cubic Si8C7Ge (F-43m), phosphorus replacing carbon (site 2 of 2), 1 in 28 by rVV10 (remark: doubtful: it includes the strain energy of another functional's geometry) -> substitutional energy 0.73 eV
tetragonal YbBi2O4I (P4/mmm), neutral iodine antisite on the ytterbium site, 32-atom cell, from the pure elements by r2SCAN (remark: doubtful) -> formation energy E_f 10.21 eV
hexagonal TiMo2TaS8 (P-6m2), neutral molybdenum-site vacancy, 36-atom cell by HSE06 -> N(E) within ~0.4 eV of EF 0.197 states/eV per atom
TiRh4Al3 (P4/mmm), neutral Rh vacancy, 32-atom cell, from the pure elements by PET-OMat-S (machine-learned potential) -> formation energy E_f 2.19 eV